The point defect Cu_i in diamond (carbon) was studied in HSE06 hybrid DFT, where its distance from the Cu atom to its nearest neighbour, C (charge +1) equals 1.72 Å, its distance from the Cu atom to its nearest neighbour, C (charge 0) equals 1.67 Å and its distance from the Cu atom to its nearest neighbour, C (charge -2) equals 1.71 Å.
The point defect Cu_Si in 3C-silicon carbide was studied in DD-RSH-CAM, where its distance from the Cu atom to its nearest neighbour, C (charge -2) equals 2.02 Å and its displacement of the Cu atom from the lattice site (charge -2) equals 0.01 Å.